Simulation summary

Calculations on V2TiO7 in Pa-3 with r²SCAN+U yield a calculated density of 2.76 g/cm^3 and a signed distance to the hull of all other phases (positive above) of -17 meV per atom.
Calculations on Mo8Ca8Ba15O48 in F-43m with r²SCAN yield a calculated density of 5.50 g/cm^3, a cohesive energy of the solid of 5.76 eV per atom and a DOS(E_F) of 0.326 per eV per atom.
Calculations on Ti15PtO32 in C2 with r²SCAN yield a calculated VBM–CBM gap of 2.0 eV.
Calculations on Os7W2Ti8Si2 in I4/mmm with r²SCAN yield a net magnetization of 0.0 μ_B/atom.
With r²SCAN, we obtain for ZnV2O6 in C2/m a shear elastic modulus of 31 GPa and an E-modulus of 70 GPa.
With G0W0@r²SCAN, we obtain for CaNa12O7 in R-3 a bandgap calculated with G0W0 of 3.98 eV.
Calculations on Al2Co6Fe14MnCr in Pmm2 with r²SCAN (remark: the magnetic order is undecided) yield a max. atomic moment of 3.27 Bohr magnetons, a volume magnetization μ_0M of 1.98 T, a spin polarization ratio at the Fermi energy (absolute value) of 33 % and an energy of the lowest non-ferromagnetic order relative to the ferromagnetic state of -20.3 meV per magnetic atom.
With r²SCAN+rVV10, we obtain for SiB6CP6(11-23) in R3m (remark: may be polar) a specific surface energy of 2.5 J/m².
With r²SCAN, we obtain for Y2RhPt5 in P-3m1 (remark: the magnetic order is undecided) a max. atomic moment of 0.21 Bohr magnetons, a volume magnetization μ_0M of 0.03 T, a spin polarization ratio at the Fermi energy (absolute value) of 6 % and an energy of the lowest non-ferromagnetic order relative to the ferromagnetic state of 0.0 meV per magnetic atom.
With r²SCAN0, we obtain for BiAl2AsO6 in P-1 a V/N of 14 A^3/atom.
With HSE, we obtain for Ba2Ag2ThTe5 in C2/m a calculated direct band gap of 1.27 eV and a calculated E_g (with SOC) of 0.88 eV.
Calculations on Au2CoFe6 in I4/mmm with r²SCAN yield a net magnetization of 2.1 μ_B/atom.